Computed values

* ordered AlSb₀.₇₅As₀.₂₅ (space group R-3m), pressurized to 3 GPa: DFT-HSE06 D(E) averaged from about 0.2 eV below to about 0.2 eV above E_F 0.344 states/eV per atom